Computed values

According to optB88-vdW//rev-vdW-DF2, the reaction NH2N* → NH2* + N* on Ir(100) (remark: not checked against measurements) has an energy change of the surface reaction, each species adsorbed on its own of -1.15 eV.

According to rev-vdW-DF2, a supported Sn_6 cluster on 1L HfS2 (1T polytype) (unreacted with the surface) (remark: the same calculation in r2SCAN+rVV10 missed its lab check) has an energy of the heaped or upright form relative to the flat-lying form of -0.24 eV.

According to ωB97M-V/SMD//B3LYP-D4, Ti–N bond cleavage in Ti(OH)3-NHTi(OH)3 (a cluster model of an oxidized titanium nitride surface) by HF2⁻ in aqueous solution (3 further explicit waters, etchant at 1 mol/L, a path on which the metal first binds the new group) (remark: this method missed its lab check; includes the metal's uptake of water; the metal may hold too few waters; forms with a further bridge, which can be much lower, were left out) has an electronic energy of the reactant complex relative to the isolated reactants of -121.4 kJ/mol, an electronic energy of the first transition state (Ti-F bond formation) relative to the separated reactants of -107.1 kJ/mol, a ΔE_el(INT1, bond intact, new non-aqua ligand on the metal) vs. separated reactants of -145.9 kJ/mol, an electronic energy of transition state 2, where the titanium–fluorine bond forms, relative to infinitely separated reactants of -127.3 kJ/mol and an E_elec(TS3, Ti–N cleavage) − ΣE_elec(isolated reactants) of -147.5 kJ/mol.

At the RPBE//rev-vdW-DF2 level, the reaction SiF* → F* + Si* on Si-terminated ZrSi2(021) (axes c < a < b) shows a reaction barrier measured from the adsorbed reactant of 1.26 eV.